First-principles data

RPBE on r2SCAN+rVV10 geometries gives one Cu atom on a free-standing 1H-MoS2 monolayer with an S tetravacancy, two adjacent sites vacant in both the top and bottom faces (remark: not checked against measurements; leaving the opening costs more) a ΔE‡ for passage through the sheet, relative to the landing site of 1.90 eV. B2GP-PLYP-D3(BJ)//ωB97X-D3(BJ) predicts that the gas-phase dissociative electron attachment e⁻ + AlH2(SMe) → AlH2⁻ + SMe (remark: not checked against measurements) has a thermochemical threshold at 0 K of 2.92 eV. r2SCAN + T-matrix and Boltzmann transport predicts that a Cu substitutional on Al (CuAl) in aluminum arsenide (AlAs) ([defect] = 1×10²⁰ cm⁻³, q = -2, ignoring scattering from mobile carriers) (remark: this method missed its lab check on dopants that give free carriers; the defect's scattering is probably a little low) has a lattice thermal conductivity at 300 K with a boundary scattering length of 20 nm of 6.87 W/mK, a lattice thermal conductivity at 300 K with a boundary scattering length of 100 nm of 14.6 W/mK and a lattice thermal conductivity at 300 K with a boundary scattering length of 1000 nm of 27.3 W/mK. optB88-vdW//rev-vdW-DF2 predicts that the reaction Ru(C2H5)* → Ru* + C2H5* on Ru(10-15) (remark: this method puts whole depositions too far uphill) has a reaction energy for separately adsorbed reactants and products of 0.04 eV.